DFT results

Formula; Symmetry; Case; Method; Remark; Result
F on O's site in amorphous InGaZnO4 of low density (5.53 g/cm³); -; -; r2SCAN; "a learned potential made the glass; not checked against measurements"; "standard deviation over sites of the reaction energy of filling the O vacancy (from ½F2, charge 0 when empty and +1 when filled, Fermi level at the conduction band minimum) 0.27 eV; standard deviation over sites of the reaction energy of filling the O vacancy (from ½F2, charge +2 when empty and +1 when filled, Fermi level at the conduction band minimum) 0.46 eV"
F adatom on Ru(0001) precovered with 5.9 N atoms per nm²; -; supercell area of 1.02 nm²; rev-vdW-DF2; -; "net Bader charge on the adsorbate -0.58 e; work function change on adsorption 0.34 eV; highest harmonic wavenumber of the adsorbate 498 cm-1"
the reaction SiF3CH3* → SiF2CH3* + F* on Si-terminated NiSi2(111); -; -; harmonic transition-state theory on r²SCAN+rVV10//rev-vdW-DF2; the same calculation in rev-vdW-DF2 missed its lab check on barriers; "log10 of the forward rate constant in s⁻¹ (200 °C) -1.4; log10 of the forward rate constant in s⁻¹ (300 °C) 0.9; log10 of the forward rate constant in s⁻¹ (400 °C) 2.6; log10 of the backward rate constant in s⁻¹ (300 °C, per site at unit coverages) -3.2; log10 of the reaction probability per collision from the gas (300 °C) -12.2"
I2 adspecies on the Al termination of Al3Ta(110); -; -; r²SCAN+rVV10//rev-vdW-DF2; "the same calculation in rev-vdW-DF2 missed its lab check on binding energies; some starts fell apart, so it may be short-lived"; "harmonic free energy of adsorption at 10 Pa (200 °C) -0.35 eV; harmonic free energy of adsorption at 10 Pa (300 °C) -0.12 eV; harmonic free energy of adsorption at 10 Pa (400 °C) 0.11 eV"
gas-phase reaction MoO2Br2 → MoOBr2 + O; -; -; optB88-vdW//PBE0-D3(BJ); not checked against measurements; reaction enthalpy at 298 K 661.6 kJ/mol
reaction Cu(acac)2* → Cu(acac)* + acac* on Al-terminated θ-CuAl2(001); -; acac: acetylacetonate; optB88-vdW//rev-vdW-DF2; "the same calculation in rev-vdW-DF2 missed its lab check; a bond is so stretched that an adsorbate may be little more than its pieces; the saddle has no imaginary mode on a rigid slab; the surface itself rearranges; it probably has a faster way to split"; activation barrier from the adsorbed reactant 0.20 eV
gas-phase reaction MoO(OiPr)4 → Mo(O)H(OiPr)3 + Me2CO; -; -; r²SCAN-D4//PBE0-D3(BJ); not checked against measurements; reaction enthalpy at 298 K 138.2 kJ/mol
ordered Hf0.5Zr0.5O2; Cmmm; Br on the O site, site 4g, first coordination shell of 1 Hf and 2 Zr, d_avg = 2.10 Å; DD-RSH-CAM; -; "distance from the Br atom to its nearest neighbour, Hf (charge +1) 2.49 Å; displacement of the Br atom from the lattice site (charge +1) 0.45 Å; distance from the Br atom to its nearest neighbour, Hf (charge 0) 2.49 Å; displacement of the Br atom from the lattice site (charge 0) 0.39 Å; distance from the Br atom to its nearest neighbour, Hf (charge -1) 2.49 Å; displacement of the Br atom from the lattice site (charge -1) 0.32 Å"